Computed values

compound  space group  method  remark  mixing enthalpy with respect to Cmmm Ti$_{3}$MoGa$_{2}$ and Cmmm Hf$_{3}$MoGa$_{2}$ [meV per atom]
monoclinic Hf$_{5}$TiMo$_{2}$Ga$_{4}$ intermetallic  Cm, no. 8  optB88-vdW  doubtful: it includes the strain energy of another functional's geometry  18.75